Simulation summary

The reaction Si-N + HF → Si-F + H-N of one molecule with one Si-N bond in amorphous hydrogenated silicon carbonitride (a-SiCN:H) containing 39 at.% hydrogen (Si₃₆N₂₂C₂₈H₅₄ model) (one representative 1.73 Å bond, attacked Si coordinated by 1 H and 3 N, leaving N by 3 Si at 100° and 131° to that bond) was studied in r2SCAN+rVV10 (remark: the glass is a bond-switching model; the attacked bond doesn't fully break), where its calculated Γ–Γ gap of the periodic cell in the product configuration equals 4.10 eV.